DFT results

Sn₂SiSeS₃ in Cm by r2SCAN (remark: doubtful: the cell and its end members may not have kept one structure) -> enthalpy of mixing ΔH_mix from the Cm end members Sn₂SiSe₄ and Sn₂SiS₄ -6.883 meV atom⁻¹
Sn₂SiSe₃S in Cm by HSE06 (remark: doubtful: the cell and its end members may not have kept one structure) -> enthalpy of mixing ΔH_mix from the Cm end members Sn₂SiSe₄ and Sn₂SiS₄ 1.575 meV atom⁻¹